Calculated properties

- Si-N bond-breaking step in wet etching of SiCN (modeled by the SiF3-NHCH3 cluster) by liquid water, microsolvated by 3 additional waters, in pure water, associative channel: r²SCAN-D4/SMD//B3LYP-D4 (remark: this method missed its lab check; a structure keeps a stray imaginary mode) Gibbs free energy of the second transition state (H transfer) relative to the separated reactants at 25 °C 4.8 kJ mol⁻¹
- attack of aqueous OH⁻, accompanied by N(CH3)4⁺, that breaks the Ge–Ge bond of the Ge cluster model GeH(GeH3)(OH)-GeH3, extra explicit H2O: 3, etchant: 1 mol/L, preassociated, mechanism: associative: r²SCAN-D4/SMD//B3LYP-D4 (remark: this method missed its lab check; the vibrations don't confirm a saddle) Gibbs free energy ΔG at 25 °C of the second transition state, in which the Ge–Ge bond breaks, referenced to infinitely separated reactants 67.3 kJ mol⁻¹